Simulation summary

r²SCAN predicts that Ag2EuSrS2F2 (#99) has an absorptance averaged over the solar spectrum in the opaque limit of 83 %, a luminous transmittance T_lum for a 10 nm thin film of 86 %, a width of the hyperbolic frequency range of 0.00 eV and an average imaginary part of the interband relative permittivity (800–2500 nm) of 1.1.